Computed values

Fe₃Tl₂S₄ in C2/m, monoclinic, neutral iron-on-thallium antisite, 36-atom supercell; r²SCAN; mean outward shift of the defect site's first shell of neighbours: -0.121 Å; largest shift of a host atom: 0.540 Å
Al₃Zr₂Hf₂ in Cmmm, orthorhombic, neutral aluminum-on-hafnium antisite, 28-atom supercell; r²SCAN; mean outward shift of the defect site's first shell of neighbours: -0.001 Å; largest shift of a host atom: 0.075 Å